transition-state theory on r2SCAN+rVV10 predicts that one NO molecule in OSG (SiCOH) with a Si-CH₂-Si to Si-O-Si ratio of 1:3 (Si₃₂C₁₆O₄₈H₃₂ cell) (at the bottleneck of one simulation cell, centered 1.82 Å from the nearest atom of the unperturbed glass, shortest guest–host contact O···H 2.21 Å) (remark: not checked against measurements; the glass is a bond-switching model; the search can miss sites where the gas takes an electron or reacts; uncertain by an order of magnitude or more; a real film may be far more permeable) has a decimal logarithm of the permeability P (mol m⁻¹ s⁻¹ Pa⁻¹) of that simulation cell in the dilute-gas limit at 25 °C of -16.2, a decimal logarithm of the permeability P (mol m⁻¹ s⁻¹ Pa⁻¹) of that simulation cell in the dilute-gas limit at 200 °C of -15.7 and a decimal logarithm of the permeability P (mol m⁻¹ s⁻¹ Pa⁻¹) of that simulation cell in the dilute-gas limit at 400 °C of -15.3.
transition-state theory on PBE0-D3(BJ) on r2SCAN+rVV10 geometries gives one HF molecule in amorphous Si₄₄N₆₂H₂₆ (a model of SiN:H at 20 at.% H concentration) (remark: not checked against measurements; the glass is a bond-switching model; may hold only below about 10^-1 Pa; for the intact gas, which may also react with the glass; may be too low, as a cell with no path isn't counted; uncertain by an order of magnitude or more; a real film may be far more permeable; in some cells one of the path's saddles is unconfirmed, so the barrier may be too low) a log10 of the permeation coefficient in mol/(m·s·Pa) (low-pressure limit, 25 °C, median of 3 cells) of -20.3.
transition-state theory on r2SCAN+rVV10 gives one He atom in InGaZnO₄ glass (remark: not checked against measurements; a learned potential made the glass; uncertain by an order of magnitude or more; a real film may be far more permeable; in some cells the energy may include a settling of the glass) a log10 of the permeation coefficient in mol/(m·s·Pa) (low-pressure limit, 25 °C, median of 5 cells) of -40.9, a log10 of the permeation coefficient in mol/(m·s·Pa) (low-pressure limit, 200 °C, median of 5 cells) of -30.8 and a log10 of the permeation coefficient in mol/(m·s·Pa) (low-pressure limit, 400 °C, median of 5 cells) of -25.6.
transition-state theory on r2SCAN+rVV10 predicts that one Ne atom in SiO₂ glass (bottleneck geometry for a single cell: centre to nearest atom of the empty glass 2.05 Å, ring composition 7 Si and 7 O, shortest guest–glass separation Ne···O 2.49 Å) (remark: not checked against measurements; a learned potential made the glass; uncertain by an order of magnitude or more) has a decimal logarithm of the permeability P (mol m⁻¹ s⁻¹ Pa⁻¹) of that simulation cell in the dilute-gas limit at 25 °C of -18.1, a decimal logarithm of the permeability P (mol m⁻¹ s⁻¹ Pa⁻¹) of that simulation cell in the dilute-gas limit at 200 °C of -16.5, a decimal logarithm of the permeability P (mol m⁻¹ s⁻¹ Pa⁻¹) of that simulation cell in the dilute-gas limit at 400 °C of -15.6 and a decimal logarithm of the permeability P (mol m⁻¹ s⁻¹ Pa⁻¹) of that simulation cell in the dilute-gas limit at 900 °C of -14.7.
transition-state theory on r2SCAN on r2SCAN+rVV10 geometries predicts that one triplet O2 molecule in amorphous Si2N2O (remark: not checked against measurements; a learned potential made the glass; the search can miss sites where the gas takes an electron or reacts; for the intact gas, which may also react with the glass; uncertain by an order of magnitude or more; a real film may be far more permeable; in some cells the gas is partly an ion, which semilocal DFT favours, or the gas reacts beyond the saddle, or another electronic state may be lower, or some of the gas's spin passes to the glass) has a log10 of the permeation coefficient in mol/(m·s·Pa) (low-pressure limit, 25 °C, median of 5 cells) of -79.7, a log10 of the permeation coefficient in mol/(m·s·Pa) (low-pressure limit, 200 °C, median of 5 cells) of -56.1, a log10 of the permeation coefficient in mol/(m·s·Pa) (low-pressure limit, 400 °C, median of 5 cells) of -44.1 and a log10 of the permeation coefficient in mol/(m·s·Pa) (low-pressure limit, 900 °C, median of 5 cells) of -31.9.
transition-state theory on r2SCAN on r2SCAN+rVV10 geometries gives one Ar atom in H-free amorphous silicon oxycarbide with 9 at.% C (Si₄₂C₁₀O₆₄ model) (remark: not checked against measurements; the glass is a bond-switching model; uncertain by an order of magnitude or more; a real film may be far more permeable; in some cells the top is approximate, as no saddle converged) a log10 of the permeation coefficient in mol/(m·s·Pa) (low-pressure limit, 200 °C, median of 5 cells) of -26.2, a log10 of the permeation coefficient in mol/(m·s·Pa) (low-pressure limit, 400 °C, median of 5 cells) of -22.6 and a log10 of the permeation coefficient in mol/(m·s·Pa) (low-pressure limit, 900 °C, median of 5 cells) of -18.9.
transition-state theory on r2SCAN on r2SCAN+rVV10 geometries gives one CO2 molecule in borophosphosilicate glass with three B and two P to 14 Si (modelled as Si28B6P4O75) (remark: not checked against measurements; the glass is a bond-switching model; may hold only below about 10^4 Pa; uncertain by an order of magnitude or more; a real film may be far more permeable) a log10 of the permeation coefficient in mol/(m·s·Pa) (low-pressure limit, 25 °C, median of 5 cells) of -35.9.
transition-state theory on PBE0-D3(BJ) on r2SCAN+rVV10 geometries gives one NO molecule in a-SiOCN containing 11 at.% H (Si₄₀O₄₀N₁₈C₁₀H₁₄ cell) (remark: not checked against measurements; the glass is a bond-switching model; the search can miss sites where the gas takes an electron or reacts; uncertain by an order of magnitude or more; a real film may be far more permeable; in some cells the top is approximate, as no saddle converged, or the gas only turns or shifts at the saddle) a log10 of the permeation coefficient in mol/(m·s·Pa) (low-pressure limit, 200 °C, median of 5 cells) of -21.5 and a log10 of the permeation coefficient in mol/(m·s·Pa) (low-pressure limit, 400 °C, median of 5 cells) of -19.6.
transition-state theory on r2SCAN+rVV10 gives one HCl molecule in Si₂₂C₂₂O₃₃H₆₆ supercell representing low-k OSG (SiCOH) with one terminal methyl per Si (at the limiting aperture of a single model cell, centered 1.66 Å from the closest atom of the undeformed glass, with a nearest contact of 1.85 Å from diffusant H to network H) (remark: not checked against measurements; the glass is a bond-switching model; may hold only below about 10^5 Pa; a lower path may be missing; uncertain by an order of magnitude or more; a real film may be far more permeable) a decimal logarithm of the permeability P (mol m⁻¹ s⁻¹ Pa⁻¹) of that simulation cell in the dilute-gas limit at 25 °C of -15.6.
transition-state theory on r2SCAN+rVV10 gives one HCl molecule in amorphous SiO2 with one OH group to six Si (modelled as Si36O75H6) (at one cell's bottleneck, in a ring of 7 Si and 7 O atoms, centred 2 Å from the nearest atom of the undisturbed glass, closest contact H to O 1.82 Å) (remark: not checked against measurements; the glass is a bond-switching model; may hold only below about 10^5 Pa; a lower path may be missing; uncertain by an order of magnitude or more; a real film may be far more permeable) a decimal logarithm of the permeability P (mol m⁻¹ s⁻¹ Pa⁻¹) of that simulation cell in the dilute-gas limit at 25 °C of -41.0.
transition-state theory on r2SCAN+rVV10 gives one Xe atom in Si₃₆N₂₂C₂₈H₅₄ model of a-SiCN:H at 39 at% H (at the bottleneck of one simulation cell, centered 0.98 Å from the nearest atom of the unperturbed glass, shortest guest–host contact Xe···H 2.59 Å) (remark: not checked against measurements; the glass is a bond-switching model; uncertain by an order of magnitude or more; a real film may be far more permeable) a decimal logarithm of the permeability P (mol m⁻¹ s⁻¹ Pa⁻¹) of that simulation cell in the dilute-gas limit at 25 °C of -38.9, a decimal logarithm of the permeability P (mol m⁻¹ s⁻¹ Pa⁻¹) of that simulation cell in the dilute-gas limit at 200 °C of -29.9 and a decimal logarithm of the permeability P (mol m⁻¹ s⁻¹ Pa⁻¹) of that simulation cell in the dilute-gas limit at 400 °C of -25.3.
transition-state theory on rev-vdW-DF2 on r2SCAN+rVV10 geometries gives one N2 molecule in amorphous HfO2 (remark: not checked against measurements; a learned potential made the glass; for the intact gas, which may also react with the glass; uncertain by an order of magnitude or more; a real film may be far more permeable; in some cells the gas reacts beyond the saddle, or a lower path may be missing, or the gas is partly an ion, which semilocal DFT favours, or the gas only turns or shifts at the saddle) a log10 of the permeation coefficient in mol/(m·s·Pa) (low-pressure limit, 25 °C, median of 5 cells) of -98.8, a log10 of the permeation coefficient in mol/(m·s·Pa) (low-pressure limit, 200 °C, median of 5 cells) of -68.3 and a log10 of the permeation coefficient in mol/(m·s·Pa) (low-pressure limit, 400 °C, median of 5 cells) of -52.7.
transition-state theory on r2SCAN+rVV10 gives one triplet O2 molecule in hydrogenated a-Si containing 10 atomic percent hydrogen (represented by H₁₂Si₁₀₈) (remark: not checked against measurements; a learned potential made the glass; the search can miss sites where the gas takes an electron or reacts; for the intact gas, which may also react with the glass; may be too low, as a cell with no path isn't counted; uncertain by an order of magnitude or more; a real film may be far more permeable; in some cells the gas reacts beyond the saddle, or another electronic state may be lower) a log10 of the permeability in mol/(m s Pa) (dilute gas, 25 °C, median from one cell) of -36.2, a log10 of the permeability in mol/(m s Pa) (dilute gas, 200 °C, median from one cell) of -28.5 and a log10 of the permeability in mol/(m s Pa) (dilute gas, 400 °C, median from one cell) of -24.5.
transition-state theory on r2SCAN+rVV10 predicts that one CO molecule in amorphous SiBCN with 8% H (modelled as Si28B24N54C8H10) (remark: not checked against measurements; the glass is a bond-switching model; may hold only below about 10^4 Pa; for the intact gas, which may also react with the glass; may be too low, as a cell with no path isn't counted; uncertain by an order of magnitude or more; a real film may be far more permeable) has a log10 of the permeation coefficient in mol/(m·s·Pa) (low-pressure limit, 25 °C, median of 4 cells) of -32.4.
transition-state theory on r2SCAN on r2SCAN+rVV10 geometries predicts that one Ne atom in amorphous TiO2 (remark: not checked against measurements; a learned potential made the glass; uncertain by an order of magnitude or more; a real film may be far more permeable; in some cells the barrier is only a lower bound for its path, or the top is approximate, as no saddle converged) has a log10 of the permeation coefficient in mol/(m·s·Pa) (low-pressure limit, 25 °C, median of 5 cells) of -49.7, a log10 of the permeation coefficient in mol/(m·s·Pa) (low-pressure limit, 200 °C, median of 5 cells) of -36.5 and a log10 of the permeation coefficient in mol/(m·s·Pa) (low-pressure limit, 400 °C, median of 5 cells) of -29.9.
transition-state theory on rev-vdW-DF2 on r2SCAN+rVV10 geometries gives one CO molecule in a-C:H with a hydrogen content of 36 at.% (simulation cell C₉₆H₅₄) (remark: not checked against measurements; the glass is a bond-switching model; for the intact gas, which may also react with the glass; uncertain by an order of magnitude or more; a real film may be far more permeable; in some cells a lower path may be missing) a log10 of the permeation coefficient in mol/(m·s·Pa) (low-pressure limit, 25 °C, median of 5 cells) of -45.4, a log10 of the permeation coefficient in mol/(m·s·Pa) (low-pressure limit, 200 °C, median of 5 cells) of -34.4 and a log10 of the permeation coefficient in mol/(m·s·Pa) (low-pressure limit, 400 °C, median of 5 cells) of -28.7.